First-principles data

Pt6CoIrSi8 (Cm) / r2SCAN meta-GGA / mean distance from Ir to its 10 nearest neighbours: 2.637 Å / mean distance from Co to its 10 nearest neighbours: 2.575 Å